DFT results

the Ni adatom on Ni/Si-terminated δ-Ni2Si(001) (ideal cut, lowest-energy termination) was studied in r2SCAN (remark: this method missed its lab check on pure metals' adatoms; this ideal face wouldn't be stable in equilibrium), where its activation energy for migration along [010] equals 0.60 eV and its diffusion barrier Em perpendicular to [010] equals 1.20 eV.
Within RPBE, Si_Lu–V_Lu defect complex in orthorhombic LuSi in Cmcm (remark: the same calculation in r2SCAN missed its lab check on diffusion in compounds; its lowest form is 2 × Lu vacancy plus Si interstitial; a lower path may exist) is found to have an energy barrier for migration in the a direction, Em of 1.50 eV, a diffusion activation energy Q along the a axis, defect formation plus migration, stoichiometric composition at 300 °C of 5.67 eV, a migration energy along a, referenced to the lowest-energy metastable state on the migration path of 1.44 eV, an activated-state energy for defect transport in the a direction, measured from the unreconstructed structure of 1.50 eV, a b-axis migration barrier of 1.81 eV and an activation energy Q for diffusion ∥ b, defect formation energy plus migration barrier, stoichiometric compound at 300 °C of 5.97 eV.
Within PBEsol, a native Ni interstitial (Ni_i) in cubic AlNi in Pm-3m (remark: the same calculation in r2SCAN missed its lab check on diffusion in compounds) is found to have an activation energy for migration of 0.22 eV and an activation energy for diffusion (formation + migration), stoichiometric crystal at 300 °C of 4.09 eV.
Within optB86b-vdW on r2SCAN geometries, W migration by the vacancy mechanism in Nb2N in P-31m (on Nb's site, paired with a vacancy of Nb) (remark: not checked against measurements; activation energies built on it missed their lab check) is found to have a migration barrier within the (001) plane of 3.59 eV, an upper bound on the barrier to 3D long-range migration, Em of 3.66 eV and an E_saddle,max (solute hops) − E_min (solute–vacancy pair) of 3.59 eV.
Within HSE06, migration of the Ti interstitial in m-O2Zr (path: the lowest for long-range travel along one line, charge +4) (remark: not checked against measurements) is found to have an activation energy for migration of 2.18 eV.
Within RPBE, the Si adatom on a FeB-type TiSi(010) surface terminated by both Si and Ti atoms (ideal cut) (remark: the same calculation in r2SCAN missed its lab check on pure metals' adatoms; this ideal face wouldn't be stable in equilibrium) is found to have an activation energy for migration along [001] of 1.68 eV and a diffusion barrier Em perpendicular to [001] of 0.53 eV.
Within r2SCAN, diffusion of the Si self-interstitial along the (011) twin boundary in C54 TiSi2 (with a the shortest axis and c the longest) (remark: not checked against measurements) is found to have a migration energy barrier in the [100] direction of 0.61 eV, a migration energy barrier in the [01-1] direction of 0.43 eV, an excess migration barrier over bulk for the easiest direction of 0.37 eV and a migration barrier in the easiest direction minus the bulk's, plus the segregation energy of -0.75 eV.
Within r2SCAN, a native Hf interstitial (Hf_i) in orthorhombic HfSi in Pnma (remark: this method missed its lab check on diffusion in compounds; its lowest form is Hf on Si's site plus Si interstitial; a lower path may exist) is found to have an energy barrier for migration in the a direction, Em of 1.84 eV, a diffusion activation energy Q along the a axis, defect formation plus migration, stoichiometric composition at 300 °C of 9.88 eV, a migration energy along a, referenced to the lowest-energy metastable state on the migration path of 0.44 eV, a b-axis migration barrier of 1.76 eV, an activation energy Q for diffusion ∥ b, defect formation energy plus migration barrier, stoichiometric compound at 300 °C of 9.79 eV and an Em (∥ b) from the lowest metastable minimum on the path of 0.36 eV.
Within optB86b-vdW on r2SCAN geometries, W migration by the interstitial mechanism in Mo2N in I41/amd (remark: not checked against measurements; the host's order may not be its lowest; the perfect host can distort, which makes this less sure; a lower, rearranged form of the interstitial may be missing; a lower path may be missing) is found to have a diffusion barrier along [010] of 0.74 eV, an upper bound on the barrier to 3D long-range migration, Em of 0.83 eV, an E_sol of W at the highest saddle point (μ_W = E_bulk) of 7.46 eV and a direct interstitial hopping barrier (no intermediate substitutional configuration) of 0.54 eV.
an adatom of silicon on the Si-terminated (111) facet of RhSi (B20) (ideal cut, lowest-energy termination) was studied in r2SCAN (remark: this method missed its lab check on pure metals' adatoms; this ideal face wouldn't be stable in equilibrium), where its hopping barrier equals 0.85 eV and its diffusion activation energy Q = E_f + Em, stoichiometric crystal at 300 °C equals 1.78 eV.
Migration of the Pt interstitial in tetragonal MoSi2 in I4/mmm was studied in optB86b-vdW on r2SCAN geometries (remark: not checked against measurements), where its migration barrier within the (001) plane equals 3.12 eV and its upper bound on the barrier to 3D long-range migration, Em equals 3.74 eV.
the Ta vacancy on Si/Ta-terminated C40 TaSi2(11-20) (ideal cut, lowest-energy termination) was studied in RPBE (remark: the same calculation in r2SCAN missed its lab check on pure metals' adatoms; a lower path may exist; a lower form of the defect may exist; may not be converged with the cell's size; this ideal face wouldn't be stable in equilibrium), where its diffusion barrier Em perpendicular to [001] equals 2.30 eV.